{"compound": "half-Heusler lithium zinc phosphide", "method": "r²SCAN", "B_0 [GPa]": 70}
{"compound": "ZrMn6Ge5Sb", "space_group": "#187", "method": "r²SCAN", "B_0 [GPa]": 128}
{"compound": "TlNbF6", "space_group": "#225", "method": "r²SCAN", "B_0 [GPa]": 15}
{"compound": "WFeSi", "space_group": "#216", "method": "r²SCAN", "B_0 [GPa]": 251}
{"compound": "Hf3O", "space_group": "#167", "method": "r²SCAN", "B_0 [GPa]": 158}
{"compound": "Sr2Fe3RuSi4", "space_group": "P4/nmm", "method": "r²SCAN", "B_0 [GPa]": 63}
{"compound": "MAX-phase V2GaC", "method": "r²SCAN", "B_0 [GPa]": 189}
{"compound": "TlSe-type InGaTe2", "method": "r²SCAN+rVV10", "B_0 [GPa]": 25}
{"compound": "Mn2Hf3MoN3", "space_group": "#67", "method": "r²SCAN", "B_0 [GPa]": 179}
{"compound": "Sc2Ti3IrO12", "space_group": "#3", "method": "r²SCAN+U", "B_0 [GPa]": 193}
{"compound": "Cd3TeSe2", "space_group": "Fdd2", "method": "r²SCAN+rVV10", "B_0 [GPa]": 50}
{"compound": "Cs3PdPb4", "space_group": "#59", "method": "r²SCAN", "B_0 [GPa]": 13}